DFT results

According to rev-vdW-DF2 on r2SCAN+rVV10 geometries, one Ar atom in normal-density amorphous SiO$_2$ generated by bond switching (lowest-energy interstitial site of one cell, centre 3.22 Å from the nearest pristine host atom, shortest contact with the host Ar···O 3.24 Å) (remark: not checked against measurements; the glass is a bond-switching model) has a solution energy (from the free gas, negative if bound) of -0.22 eV.
At the r2SCAN+rVV10 on r2SCAN geometries level, an extra Zn atom in amorphous AlN (charge +2, Fermi level at mid-gap, mean over cells' lowest sites) (remark: not checked against measurements; a learned potential made the glass) shows a solution energy (against bulk Zn) of 1.51 eV and a solution energy (against a free Zn atom) of -0.18 eV.
According to PBE0-D3(BJ) on r2SCAN+rVV10 geometries, one He atom in borophosphosilicate glass with a 3:2:14 molar ratio of boron to phosphorus to silicon (model composition Si$_{28}$B$_6$P$_4$O$_{75}$) (lowest-energy interstitial site of one cell, centre 2.97 Å from the nearest pristine host atom, shortest contact with the host He···O 2.97 Å) (remark: not checked against measurements; the glass is a bond-switching model) has a solution energy (from the free gas, negative if bound) of -0.05 eV.
According to PBE0-D3(BJ) on r2SCAN+rVV10 geometries, one Ar atom in H-free a-SiO_xC_y with 9 at.% C (cell composition Si$_{42}$C$_{10}$O$_{64}$) (lowest-energy interstitial site of one cell, centre 3.38 Å from the nearest pristine host atom, shortest contact with the host Ar···O 3.39 Å) (remark: not checked against measurements; the glass is a bond-switching model) has a solution energy (from the free gas, negative if bound) of -0.26 eV.